First-principles data

near-interfacial oxygen vacancy in the Al2O3/GaN(0001) system, 2.7 Å into the amorphous Al2O3 from interface 1, the Ga face, (0001), of GaN against Al2O3; r²SCAN (remark: one site in one model; shallow levels aren't counted; includes a wider rearrangement of the stack; a lower structure may be missing); stable charge state across the GaN band gap: 2 e
hydroxylated monoclinic HfO2(001), with 7.6 bridging OH per nm², then modified (added HCl: 0.9 per nm²), recoil ejection of Cl from the surface, kick along the outward normal to the Cl atom, which has 1 Cl-Hf bond to the surface and is outermost, 1.06 nm² cell at 0 K, one trajectory after a recoil of 6.365 eV; r2SCAN molecular dynamics; maximum restoring force on the Cl atom: 1.57 eV/Å; outward normal displacement of Cl at peak force: 0.76 Å; exit angle relative to the surface normal as the chlorine breaks free: 3 degrees; kinetic energy of Cl parallel to the surface at the moment of escape: 0.01 eV; kinetic energy of the substrate when Cl clears the surface: 0.13 eV; max. displacement in the slab as the Cl gets clear: 0.68 Å
monoclinic ZrO2 (P21/c), Ni on Zr's site, charge 0, spin 1, about C1 symmetry, nucleus: O with 1 Ni at 1.86 Å and 2 Zr at 2.07 to 2.08 Å, 1.86 Å from the atom with the most spin; r2SCAN on HSE06 geometries (remark: a lower, rearranged state exists); quadrupolar coupling constant χ of oxygen-17: -5.91 MHz; atomic spin population (Voronoi partitioning): -0.032 electrons
AlN, Ge_Al–Ti_Al complex, charge -1, spin 1/2, about Cs symmetry, nucleus: Al with 4 N at 1.83 to 1.91 Å, 3.29 Å from the atom with the most spin, mean of 2 alike; r2SCAN on HSE06 geometries (remark: the isotropic part lacks core polarization); ²⁷Al isotropic hyperfine coupling constant: 8.46 MHz; ²⁷Al dipolar hyperfine coupling b (A_∥ = a_iso + 2b): 0.72 MHz